* AlFe4Hf3 [R-3m, #166]: DFT-LDA density of states within about 0.2 eV of the Fermi level 0.953 states/eV per atom